DFT results

| formula | space group | system | method | remark | result |
|---|---|---|---|---|---|
| TaNbV2O6 | R3 | spins ferromagnetic | BLYP | doubtful: it includes the strain energy of another functional's geometry | E_form -2.47 eV/atom |
| K4HClBr2 | No. 10 | - | DFT (r2SCAN) | - | elastic Debye temperature θ_D 207.9 K |